DFT results

r2SCAN meta-GGA predicts that a Zn atom (bonded to 4 O; 3.14 Å from the defect) at interstitial H (charge +1; as a hydroxyl; nearest metals Zn at 2.3 Å, Ga at 2.5 Å, Zn at 2.5 Å, In at 2.6 Å and Zn at 2.9 Å) in a-In–Ga–Zn–O with cation ratio In:Ga:Zn = 1:1:4 (remark: such values missed their lab check; a learned potential made the glass; includes a lasting rearrangement of the glass) has a zinc-67 quadrupolar coupling C_Q of 12.8 MHz and an EFG tensor asymmetry of 0.42.
rev-vdW-DF2//PBE0-D3(BJ) gives the gas-phase reaction AlBr2Cl → AlBr2 + Cl (remark: not checked against measurements) a heat of reaction, ΔH, at 298 K of 453.4 kJ mol⁻¹.
r2SCAN meta-GGA predicts that an O atom (bonded to 1 In, 1 Ga and 1 Zn; 3.48 Å from the defect) at interstitial H (charge -1; as a hydroxyl; nearest metals Zn at 2.5 Å, Ga at 2.5 Å, In at 2.8 Å, Zn at 2.8 Å and In at 3.0 Å) in amorphous In-Ga-Zn oxide (In:Ga:Zn = 2:2:1) (remark: not checked against measurements; a learned potential made the glass; metals trap two of the electrons, and in HSE06 such forms are almost never as stable as charge +1; without the cell's charged background, about 0.2 eV higher per unit of positive charge; with the core hole its sign may differ) has an initial-state oxygen 1s core-electron binding energy minus its mean value in the film without defects of -0.25 eV and an O 1s binding energy shift in the initial-state approximation, relative to the same atom without the defect of -0.04 eV.
HSE06 on r2SCAN geometries gives an O atom (bonded to 2 Ga and 1 Zn; 2.97 Å from the defect) at an O vacancy holding two H (charge +2; as one H on metal and a hydroxyl; the missing O was bonded to 2 In, 1 Ga and 1 Zn; nearest metals In at 2.0 Å, Zn at 2.1 Å, Ga at 2.3 Å, In at 2.8 Å and Zn at 3.2 Å) in InGaZnO4 with an amorphous structure (remark: such values missed their lab check; a learned potential made the glass) a C_Q(¹⁷O) of 4.21 MHz.
RPBE predicts that Nb at the Σ5 (210)[001] symmetric tilt grain boundary in bcc Mo (one solute atom per 0.89 nm²) (remark: only its sign in r2SCAN was checked against measurements) has a Rice-Wang ΔW_sep per solute, no solute migration to a better surface site after cleavage (< 0 embrittling) of 0.07 eV.
ωB97M-V//ωB97X-D3(BJ) predicts that gaseous MnCpF (name: (cyclopentadienyl)fluoromanganese) (remark: spin-contaminated) has an energy of the relaxed cation relative to the cation at the neutral geometry of -0.23 eV.
r2SCAN meta-GGA predicts that the V_N–Cl complex in TaN (P-62m) (Cl next to 5 Ta and 4 N) has a QTAIM atomic charge q(Cl) of -0.99 e and a Bader atomic volume of chlorine of 14.1 Å3.
HSE06 ΔSCF on r2SCAN geometries gives an O atom (neighbours Zn at 1.98 Å (which has 4 O), Zn at 1.99 Å (4 O), Zn at 2.06 Å (3 O), In at 2.10 Å (5 O); 2.74 Å from the defect) at an O vacancy (charge 0; the missing O was bonded to 2 In and 2 Zn; nearest metals Zn at 1.6 Å, Zn at 1.8 Å, In at 1.9 Å, In at 2.8 Å and Zn at 2.9 Å) in amorphous indium-zinc oxide (1:3 In:Zn) (remark: not checked against measurements; a learned potential made the glass) an O 1s core-level binding energy shift relative to the O average in the defect-free film of 0.24 eV.
r2SCAN+rVV10 predicts that a freestanding HfO2 membrane with (001) faces and 6 cation layers, derived from the polar oIII polymorph (Pca2_1) (polar axis c, with 1 × (O replaced by 2 Cl) on each face per 26 Å² cell, faces named by its polarization as cut) (remark: not checked against measurements; the film left that phase as it relaxed, and what it became depends on the search; the k-mesh can miss a band edge) has an ionization potential (IP) on the positive-polarization side of 7.89 eV, an ionization energy of the negative polar surface of 8.00 eV, a depth of the conduction band minimum below the vacuum level of the positive polar face of 3.87 eV, a depth of the conduction band minimum below the vacuum level of the negative polar face of 3.97 eV and a calculated energy band gap (counting any surface states) of 4.03 eV.
PBEsol on r2SCAN+rVV10 geometries predicts that perovskite-type SrTiO3 in which zirconium replaces 5 of the titanium atoms in 8 formula units (one quasi-random cell, stress-free, space group P1, pseudocubic axes a ≤ b ≤ c) (remark: this method missed its lab check) has a high-frequency dielectric constant along a of 5.01, an optical dielectric constant along the b axis of 5.02 and a high-frequency relative permittivity parallel to the c axis of 5.14.
HSE06 (relaxed in HSE06) gives interstitial H in amorphous In-Zn oxide (In:Zn = 5:1) (mean over samples, Fermi level at the conduction band minimum, against ½H2) (remark: a learned potential made the glass; the activation energy is too high, to judge by measurements) a formation plus migration energy for long-range diffusion, from the lowest-energy site, charge state +1 of -0.30 eV.
ωB97X-D3(BJ) gives gaseous Sn(SiH3)⁻ (triplet, anion of: (silyl)tin) a zero-point vibrational energy of 0.631 eV, a lowest harmonic vibrational frequency of 283 cm^-1 and a largest harmonic wavenumber of 2089 cm^-1.
r2SCAN+rVV10 predicts that tetragonal (P42/nmc) ZrO2 with Al on 6.25% of the cation sites and compensating vacancies on 1.56% of the O sites (clamped to the polar phase's (001) plane at -2% biaxial strain, in its own lowest orientation, one quasi-random Zr30Al2O63 cell) has a ρ of 6.062 g cm⁻³ and an effective polar-mode frequency of 256 cm^-1.
r2SCAN+rVV10//rev-vdW-DF2 gives the surface reaction Al(CH3CH(CH2)CH3)3Cl(ads) → Al(CH3CH(CH2)CH3)3(ads) + Cl(ads) on aluminum-terminated γ-TiAl(110) (remark: this method puts whole depositions too far uphill; the slab's lower magnetic state isn't used) a reaction energy relative to isolated adsorbed species, without coadsorbate interactions of 0.10 eV.
PBEsol on rescaled r2SCAN geometries predicts that a freestanding 0.46 nm thick membrane with (111) surface orientation, made of Mo3Si (Pm-3n) (7 atomic layers, both faces Si-terminated, 300 K, current along [1-21]) (remark: not checked against measurements) has a ballistic conductance per unit width at E − EF = -0.2 eV of 1.24 G₀/nm, a ballistic conductance per unit width at E − EF = -0.1 eV of 1.99 G₀/nm, a ballistic conductance per unit width at E − EF = +0.1 eV of 2.56 G₀/nm and a ballistic conductance per unit width at E − EF = +0.2 eV of 1.76 G₀/nm.
PBEsol ΔSCF on r2SCAN+rVV10 geometries gives a surface Ni atom (bonded to 5 Si, and to Al of the adsorbate; 0.1 Å below the adsorbate-free surface's top heavy atom) beside intact adsorbed AlMe2Cl on clean (010)-oriented NiSi surface (Pnma convention, b shorter than a and c) (coverage 0.89 per nm²) (remark: its lab check passed, but had no case like this; the thin slab distorts; the surface is metastable, as it has a lower form; its calibration, in a metal, may not carry over; at best metastable, as a reacted form is lower) a Ni 2p3/2 core-level binding energy relative to EF (calibrated against one experimental peak) of 853.32 eV.
DD-RSH-CAM gives P on Zr's site in ZrO2 (Pca21) (remark: this method missed its lab check) a transition level ε(−/+) measured from the VBM of 4.26 eV and a transition level ε(−/+) measured down from the CBM of 2.21 eV.
HSE06 on r2SCAN+rVV10 geometries gives wurtzite GaN co-doped with Sr (12.5% of cation sites) and Ti (12.5% of cation sites) (stress-free, one quasi-random Ga36Sr6Ti6N48 cell, lowest unconstrained path found for polarization reversal in 48 formula units) a calculated energy band gap (at the transition state) of 2.30 eV.
r2SCAN+rVV10 predicts that one triplet O2 molecule in amorphous-phase SiO2 (at one cell's lowest site, centred 3.11 Å from the nearest atom of the undisturbed glass, closest contact O to O 3.08 Å, at rest) (remark: a learned potential made the glass; the search can miss sites where the gas takes an electron or reacts) has a highest harmonic normal-mode frequency of the gas species with the glass network fixed of 1630 cm^-1, a 2nd highest harmonic normal-mode frequency of the gas species with the glass network fixed of 90 cm^-1, an ω_harm of the guest (3rd highest mode, fixed host) of 80 cm^-1, a 4th highest harmonic frequency from the guest-only partial Hessian of 60 cm^-1, a 5th highest harmonic frequency from the guest-only partial Hessian of 60 cm^-1 and a 6th highest harmonic frequency from the guest-only partial Hessian of 40 cm^-1.
r2SCAN + a Boltzmann size-effect model gives NiAs-type CuSn (P63/mmc) ((0001) top surface, current in that plane and perpendicular to [11-20], single crystal with fully diffuse surfaces) (remark: not checked against measurements; its bulk resistivity comes from a calculation that missed its lab check) a line resistivity at 295 K (5 nm CD, aspect ratio 1) of 23.7 micro-ohm cm, a line resistivity at 295 K (10 nm CD, aspect ratio 1) of 14.5 micro-ohm cm and a line resistivity at 295 K (20 nm CD, aspect ratio 1) of 9.86 micro-ohm cm.
B2GP-PLYP-D3(BJ)//ωB97X-D3(BJ) predicts that gaseous W(NH2)3 (name: triamidotungsten) (remark: not checked against measurements; a ground state's spin is unsure) has an adiabatic ionization energy (AIE) of 6.15 eV.
PBEsol ΔSCF on r2SCAN geometries gives a defect pair of a H interstitial defect and Zr on the Al site in sapphire (Al2O3) (charge 0, atom: Al with 1 H at 1.79 Å and 6 O at 1.89 to 2.05 Å, 1.8 Å from the defect) (remark: such values missed their lab check, which had only other elements) an Al 2p core-level shift relative to the perfect crystal of 0.08 eV.
rev-vdW-DF2//r2SCAN+rVV10 gives the reaction In* + F* + H(Me2amd)(g) → In(Me2amd)* + HF(g) (Me2amd = N,N'-dimethylacetamidinate) at a top In atom (originally bonded to 6 F) on InF3 (01-12) (1.17 nm² cell) (remark: not checked against measurements) a reaction energy ΔE for taking up the ligand of -0.74 eV.
harmonic transition-state theory on RPBE//rev-vdW-DF2 predicts that the Cl-transfer step from adsorbed BH2Cl to the Ru(0001) surface, BH2Cl* → BH2* + Cl* has a log₁₀ of the forward rate constant kf (s⁻¹) at 200 °C of 9.3, a log₁₀ of the forward rate constant kf (s⁻¹) at 300 °C of 10.0, a log₁₀ of the forward rate constant kf (s⁻¹) at 400 °C of 10.4, a log10(k_rev/s⁻¹) at 300 °C, per site at unit coverages of 7.1 and a log10 of the fraction of gas-phase collisions with the surface that lead to reaction at 300 °C of 0.0.